Simulation summary

Crystal & Space group & Method & Result & measured \\
\hline
monoclinic Cd$_2$MgTeO$_6$ & P2$_1$/c & r²SCAN+rVV10 & calculated density 6.91 g/cc; signed distance to the hull of all other phases (positive above) -17 meV/atom; cohesive energy 4.13 eV/atom & - \\
tetragonal Rh-Ir-Zn-Al compound Rh$_2$IrZnAl$_2$ & P4/mmm & r2SCAN & calculated density 10.80 g/cc; signed distance to the hull of all other phases (positive above) -8 meV/atom; cohesive energy 5.38 eV/atom; Fermi-level density of states 0.19 per eV per atom & - \\
triclinic NbS$_2$Br$_2$ & P-1 & r²SCAN+D4 & calculated density 4.23 g/cc; signed distance to the hull of all other phases (positive above) -47 meV/atom & - \\
hexagonal titanium rhenium boride (Ti$_2$ReB$_6$) & P-6m2 & r2SCAN & calculated density 6.99 g/cc; signed distance to the hull of all other phases (positive above) 246 meV/atom; cohesive energy 6.66 eV/atom; Fermi-level density of states 0.20 per eV per atom & - \\
orthorhombic Nb-W compound Nb$_5$W & Cmmm & B3LYP & calculated density 10.01 g/cc & - \\
rhombohedral thorium tantalum nitride (ThTaN$_3$) & R-3c & r²SCAN+rVV10 & calculated density 11.61 g/cc; cohesive energy 7.57 eV/atom & - \\
rhombohedral calcium titanate & R3c & r2SCAN & calculated density 3.98 g/cc; signed distance to the hull of all other phases (positive above) 10 meV/atom; cohesive energy 6.50 eV/atom & CaTiO3 (perovskite, Pnma): density 4 g/cm³ (specific gravity) \\
cubic rubidium rhodium fluoride (Rb$_3$RhF$_6$) & Fm-3m & r²SCAN+rVV10 & calculated density 4.23 g/cc; signed distance to the hull of all other phases (positive above) 18 meV/atom; cohesive energy 3.98 eV/atom & - \\
tetragonal zinc tetracyanoplatinate & P-42m & r2SCAN & calculated density 3.76 g/cc; signed distance to the hull of all other phases (positive above) 277 meV/atom; cohesive energy 5.53 eV/atom & - \\
monoclinic silver magnesium indium sulfide (AgMg$_2$InS$_4$) & Cm & r2SCAN & calculated density 3.51 g/cc; signed distance to the hull of all other phases (positive above) 39 meV/atom & - \\
hexagonal Y-Tl compound YTl$_2$ & P6/mmm & r2SCAN & calculated density 10.20 g/cc; signed distance to the hull of all other phases (positive above) 146 meV/atom; cohesive energy 2.99 eV/atom; Fermi-level density of states 0.40 per eV per atom & - \\
hexagonal calcium copper silicide (CaCuSi) & P6$_3$/mmc & r²SCAN+rVV10 & calculated density 3.67 g/cc; signed distance to the hull of all other phases (positive above) 20 meV/atom; cohesive energy 4.14 eV/atom; Fermi-level density of states 0.59 per eV per atom & - \\
monoclinic lead gallium bromide (PbGa$_2$Br$_8$) & C2/m & rev-vdW-DF2 & calculated density 4.29 g/cc; signed distance to the hull of all other phases (positive above) 1 meV/atom & - \\
rhombohedral gold titanium nitride (AuTi$_5$N$_4$) & R-3m & r2SCAN & calculated density 7.41 g/cc; signed distance to the hull of all other phases (positive above) 30 meV/atom; cohesive energy 6.25 eV/atom; Fermi-level density of states 0.62 per eV per atom & - \\
cubic Sc-Tc-Be compound ScTcBe$_2$ & Fm-3m & r2SCAN & calculated density 5.23 g/cc; signed distance to the hull of all other phases (positive above) 257 meV/atom; cohesive energy 4.53 eV/atom; Fermi-level density of states 0.69 per eV per atom & - \\
rhombohedral cesium beryllium phosphide (Cs$_4$BeP$_2$) & R-3m & r²SCAN+rVV10 & calculated density 3.61 g/cc; signed distance to the hull of all other phases (positive above) -65 meV/atom; cohesive energy 2.54 eV/atom & - \\
CsBiO2 & C2/c & r²SCAN+rVV10 & calculated density 6.63 g/cc; signed distance to the hull of all other phases (positive above) -12 meV/atom; cohesive energy 3.76 eV/atom & - \\
Li5Al7H4 & R-3m & r²SCAN+rVV10 & calculated density 1.96 g/cc; cohesive energy 2.96 eV/atom; Fermi-level density of states 0.166 per eV per atom & - \\
monoclinic hafnium tetrachloride & P2/c & r²SCAN+rVV10 & calculated density 3.96 g/cc; signed distance to the hull of all other phases (positive above) -508 meV/atom; cohesive energy 4.56 eV/atom & density 3.9 g/cm³, cohesive energy 4.33 eV per atom (heats of formation) \\
monoclinic B$_4$P$_4$N$_4$Se$_3$ & Cm & r2SCAN & calculated density 2.30 g/cc; signed distance to the hull of all other phases (positive above) 21 meV/atom; cohesive energy 5.09 eV/atom & - \\
rhombohedral ordered Hg$_{0.5}$Zn$_{0.5}$Te & R3m & r²SCAN+rVV10 & calculated density 6.91 g/cc; signed distance to the hull of all other phases (positive above) 21 meV/atom; cohesive energy 2.18 eV/atom & - \\
monoclinic rhenium iridium silicide (ReIrSi$_2$) & P2$_1$ & r2SCAN & calculated density 13.17 g/cc; cohesive energy 6.43 eV/atom; Fermi-level density of states 0.086 per eV per atom & - \\
rhombohedral cesium thallium oxide (CsTlO$_2$) & R-3m & r2SCAN & calculated density 8.37 g/cc; signed distance to the hull of all other phases (positive above) 26 meV/atom; cohesive energy 3.16 eV/atom & - \\
tetragonal lithium magnesium tin telluride (Li$_2$MgSnTe$_4$) & I-42m & r²SCAN+rVV10 & calculated density 4.30 g/cc; cohesive energy 3.06 eV/atom & - \\
TaFeSb & P63mc & r2SCAN & calculated density 10.88 g/cc; signed distance to the hull of all other phases (positive above) 428 meV/atom; cohesive energy 4.82 eV/atom; Fermi-level density of states 0.27 per eV per atom & - \\
orthorhombic AlSCl & Pmn2$_1$ & r²SCAN+rVV10 & calculated density 2.23 g/cc; signed distance to the hull of all other phases (positive above) 7 meV/atom; cohesive energy 4.23 eV/atom & AlSCl (orthorhombic): density 1.87 g/cm³ \\
tetragonal lanthanum cadmium silicide (LaCd$_2$Si$_2$) & I4/mmm & r2SCAN & calculated density 6.12 g/cc; Fermi-level density of states 0.38 per eV per atom & - \\
cubic lithium palladium hydride (LiPdH$_3$) & Pm-3m & PBE & calculated density 4.49 g/cc; signed distance to the hull of all other phases (positive above) -33 meV/atom; cohesive energy 2.70 eV/atom; Fermi-level density of states 0.11 per eV per atom & - \\
orthorhombic cesium copper bromide (CsCu$_2$Br$_3$) & Cmcm & r2SCAN & calculated density 4.71 g/cc; signed distance to the hull of all other phases (positive above) 0 meV/atom; cohesive energy 3.02 eV/atom & - \\
monoclinic lithium cobalt oxide (LiCo$_3$O$_5$) & Cm & r²SCAN+U & calculated density 5.58 g/cc; signed distance to the hull of all other phases (positive above) 109 meV/atom & - \\
tetragonal Mo-Ru-Pd-Be compound MoRu$_2$Pd$_2$Be$_3$ & P4/mmm & r2SCAN & calculated density 9.36 g/cc; cohesive energy 5.08 eV/atom; Fermi-level density of states 0.53 per eV per atom & - \\
trigonal Os$_4$B$_4$H & P-3m1 & r2SCAN & calculated density 15.73 g/cc; signed distance to the hull of all other phases (positive above) 160 meV/atom; cohesive energy 6.69 eV/atom; Fermi-level density of states 0.33 per eV per atom & - \\